DFT results

Q: What does r2SCAN give for ZrAuGe2 (P4/nmm)?
A: The ρλ figure of merit along the worst transport axis is 18.4 ×10⁻¹⁶ Ω m².